Computed values

Cs<sub>2</sub>CeInBr<sub>6</sub> (No. 59) / r²SCAN+U / μ_Ce: 1.01 μB
Ca<sub>6</sub>Ag<sub>5</sub>In (No. 65) / DFT-r2SCAN / E<sub>f</sub>: -0.32 eV atom⁻¹
La<sub>3</sub>Rh<sub>4</sub>Sn<sub>4</sub> (No. 71), 119Sn Mössbauer spectrum / DFT-r2SCAN / Sn isomer shift relative to CaSnO<sub>3</sub> or SnO<sub>2</sub>: 1.73 mm/s / Sn quadrupole splitting: -0.81 mm/s / electric field gradient V<sub>zz</sub> at Sn: 9.59 ×10²¹ V/m² / EFG asymmetry parameter η at the Sn site: 0.37
Zn<sub>2</sub>SiS<sub>4</sub> (No. 121) / DFT-r2SCAN / electric field gradient V<sub>zz</sub> at S: -9.73 ×10²¹ V/m² / EFG asymmetry parameter η at the S site: 0.91 / abs(C<sub>Q</sub>) for S: 16.3 MHz / frequency of the uppermost S NQR line: 9.21 MHz
Ca<sub>2</sub>Ni<sub>4</sub>GaSi<sub>3</sub> (No. 115) / DFT-r2SCAN / number of electrons in occupied 3d states per Ni atom: 8.9 / occupied Ni 3d band centre relative to E<sub>F</sub>: -2.21 eV / number of electrons in occupied 4s states per Ga atom: 1.3 / occupied Ga 4s band centre relative to E<sub>F</sub>: -6.77 eV / number of electrons in occupied 4p states per Ga atom: 2.5 / occupied Ga 4p band centre relative to E<sub>F</sub>: -3.47 eV
PON (I212121) / DFT-r2SCAN / B/G: 0.97 / longitudinal wave velocity: 7.12 km s⁻¹ / transverse acoustic velocity: 4.69 km s⁻¹ / mean sound velocity v<sub>m</sub>: 5.14 km s⁻¹ / θ<sub>Debye</sub>: 660 K / κ<sub>min</sub>: 1.7 W/m·K
Rb<sub>2</sub>Po<sub>5</sub> (No. 12) / r²SCAN+rVV10 / C<sub>abs</sub>/V of a small sphere in water (400–700 nm): 20 μm²/μm³ / C<sub>abs</sub>/V of a small sphere in water (700–1350 nm): 5.4 μm²/μm³
Fr<sub>2</sub>NpBr<sub>6</sub> (No. 225) / r²SCAN+rVV10 shifted to the HSE06 gap / long-wavelength refractive index: 1.83 / high-frequency dielectric constant: 3.34 / n(589 nm): 1.87 / reciprocal dispersive power: 27 / lowest photon energy with direct absorption coefficient α<sub>dir</sub> ≥ 1 μm⁻¹: 3.42 eV / calculated offset of the absorption onset above the band gap: 0.16 eV
KHg(OCN)<sub>3</sub> (No. 62) / DFT-r2SCAN / electron effective mass m<sub>e</sub>* along the b direction: 3.1 m_0 / m<sub>e</sub>* along c: 6.2 m_0 / electron effective mass along a: 15 m_0
BaYAuTe<sub>3</sub> (No. 11) / r²SCAN + SOC / spin-splitting energy ΔE (VB): 0.00 meV / linear spin-splitting coefficient for holes: 0.00 eV Å / conduction-band spin splitting Δ<sub>c</sub>: 0.00 meV / conduction-band spin-splitting coefficient α: 0.00 eV Å
ordered YAs<sub>0.5</sub>P<sub>0.5</sub> (No. 166) / DFT-r2SCAN / product of resistivity and electron mean free path along the least favourable axis: 99.8 ×10⁻¹⁶ Ω m²
SrCo<sub>2</sub>B<sub>2</sub> (No. 139) / DFT-r2SCAN / modulus of rigidity: 75.3 GPa / Young's modulus: 184 GPa / Poisson ratio (ν): 0.22 / calculated density: 5.53 g cm⁻³ / bulk modulus: 105 GPa / universal elastic anisotropy index: 1.1
RbPu(CO<sub>3</sub>)<sub>2</sub> (No. 15) / r²SCAN+U / magnetic moment per atom: 0.00 Bohr magnetons per atom
Sc<sub>4</sub>Sb<sub>2</sub>AsTe (No. 10) / DFT-r2SCAN / C<sub>abs</sub>/V of a small sphere in water (400–700 nm): 12 μm²/μm³ / C<sub>abs</sub>/V of a small sphere in water (700–1350 nm): 6.5 μm²/μm³
KNaScF<sub>5</sub> (No. 15) / r²SCAN shifted to the HSE06 gap / refractive index at 589 nm for light polarized along c: 1.38 / refractive index along the b axis at 589 nm: 1.40 / refractive index along a* (λ = 589 nm): 1.41
Pd<sub>7</sub>AuGa<sub>2</sub> (No. 139) / DFT-r2SCAN / interband imaginary permittivity ε″ at 3 eV: 11 / interband imaginary permittivity ε″ at 5 eV: 5.6
HfNb4Ir5 (P4/mmm) / DFT-r2SCAN / real part of the dielectric constant at a wavelength of 633 nm: 15 / ε<sub>2</sub> at 633 nm: 23
Sc<sub>4</sub>FeRh (No. 15) / DFT-r2SCAN / D(E<sub>F</sub>): 0.80 per eV per atom
Zr3Mn2Ag (P4/mmm) / r²SCAN + SOC / magnetic polarization J (spin only): 0.49 T
Fe2P3Se (Pm) / DFT-r2SCAN / elastic constant C<sub>11</sub>: 351 GPa / elastic constant C<sub>12</sub>: 124 GPa / elastic constant C<sub>13</sub>: 60.9 GPa / elastic constant C<sub>22</sub>: 192 GPa / elastic constant C<sub>23</sub>: 44.3 GPa / elastic constant C<sub>33</sub>: 412 GPa
Sr<sub>2</sub>Mg<sub>4</sub>Zn<sub>3</sub>Al (No. 115) / DFT-r2SCAN / minimum Mg–Zn interatomic distance: 2.71 Å / minimum Mg–Al interatomic distance: 2.76 Å / minimum Sr–Mg interatomic distance: 3.49 Å
Ba<sub>3</sub>V<sub>2</sub>N<sub>4</sub> (No. 74) / DFT-HSE06 / calculated energy band gap: 0.00 eV
RbLiAg2Te2 (C2/m) / r²SCAN+rVV10 shifted to the HSE06 gap / calculated offset of the absorption onset above the band gap: 0.37 eV / lowest photon energy with direct absorption coefficient α<sub>dir</sub> ≥ 10 μm⁻¹: 2.08 eV / α<sub>dir</sub>(589 nm): 11 per μm / ideal solar conversion efficiency of a 0.5 micron thick PV cell without phonon-assisted absorption: 23.7 %
Ce<sub>3</sub>Pt<sub>3</sub>Bi<sub>4</sub> (No. 220) / r²SCAN+rVV10 / average Bader charge of Ce: 1.55 e / average Bader charge of Pt: -1.28 e / average Bader charge of Bi: -0.20 e